| Formula | System | Functional | Height gain of the Al(NH2) after 6.17 fs [Å] | Height gain of the Al(NH2) after 12.6 fs [Å] | Height gain of the Al(NH2) after 19.36 fs [Å] | Height gain of the Al(NH2) after 28.2 fs [Å] | Height gain of the Al(NH2) after 37.2 fs [Å] | Height gain of the Al(NH2) after 49.2 fs [Å] |
|---|---|---|---|---|---|---|---|---|
| AlN(10-10) slab whose top Al atoms each carry one NH2 and whose top N atoms each carry one H | recoil ejection of Al(NH2) from the surface, kick along the outward normal to the group Al(NH2) as a whole, which has 3 Al-N bonds to the surface and whose Al lies 2.49 Å below the highest atom, 0.93 nm² cell at 0 K, one trajectory after a recoil of 17.25 eV | r²SCAN molecular dynamics | 0.530 | 1.04 | 1.52 | 2.05 | 2.51 | 3.04 |